DFT results

Within PBEsol, Na3LiV4O12 (C2, no. 5) is found to have a D_calc of 2.937 g/cm3, an average nearest-neighbor distance of 1.802 Å, an a-axis length of 10.47 Å, a cell length b of 9.283 Å, a c-axis lattice parameter of 5.850 Å and a conventional-cell β of 110.3 °.